DFT results

* HfO$_2$(-111) (monoclinic, hydroxylated, 2.3 terminal OH nm⁻² + 2.3 bridging OH nm⁻²), surface Hf atom (bonded to 6 O, and to O of the adsorbate; 1.6 Å below the adsorbate-free surface's top heavy atom) beside intact adsorbed O3, adsorbed at an areal density of 0.76/nm²: r2SCAN ΔSCF on r2SCAN+rVV10 geometries (remark: its lab check passed, but had no case like this; its calibration, in a metal, may not carry over; less sure for a transition metal in a compound) Hf 4f7/2 XPS binding energy referred to the vacuum level of the surface before adsorption and calibrated to a single measured peak 21.72 eV